Computed values

MACE-MPA-0 (machine-learned potential) gives the (110) surface of MgTiAuAg (F-43m) (9.1 Å film) an E$_{surf}$ of 1.10 J/m². HISS predicts that the (100) surface of WRh3 (Pmmn) (10.8 Å film) (remark: doubtful: it includes the strain energy of another functional's geometry) has an E$_{surf}$ of 2.88 J/m². DFT-HSE06 predicts that the (11-20) F6 K1 Rh1 surface (R-3, No. 148) (slab thickness = 3.7 Å) has an E$_{surf}$ of 0.07 J/m². DFT-r2SCAN predicts that the (11-20) Ca1 Cu2 Ge2 Y1 surface (P-3m1, No. 164) (slab thickness = 6.3 Å) has an E$_{surf}$ of 1.44 J/m². DFT-r2SCAN gives the (100) Ga2 In3 P5 surface (C2, No. 5) (slab thickness = 9.0 Å) an E$_{surf}$ of 1.20 J/m². DFT-r2SCAN predicts that the (110) surface of PtPd5Ag4 (P4/mmm) (3.9 Å film) has an E$_{surf}$ of 1.51 J/m². DFT-r2SCAN predicts that the (100) Pb1 Sn2 Te3 surface (Immm, No. 71) (slab thickness = 4.5 Å) has an E$_{surf}$ of 0.17 J/m². DFT-PBEsol predicts that the (11-20) surface of GdCuO2 (R-3m) (7.2 Å film) has an E$_{surf}$ of 0.91 J/m². DFT-r2SCAN predicts that the (11-20) Bi1 Ga1 O3 surface (R-3, No. 148) (slab thickness = 7.8 Å) has an E$_{surf}$ of 0.68 J/m². r2SCAN+D3(BJ) predicts that the (010) Nb2 O6 Y1 surface (C2/m, No. 12) (slab thickness = 3.8 Å) has an E$_{surf}$ of 0.98 J/m². MACE-MPA-0 (machine-learned potential) predicts that the (001) Al2 O7 V2 surface (C2/c, No. 15) (slab thickness = 14.5 Å) has an E$_{surf}$ of 0.81 J/m². DFT-r2SCAN predicts that the (100) surface of EuCuOSe (P4/nmm) (5.9 Å film) has an E$_{surf}$ of 0.82 J/m².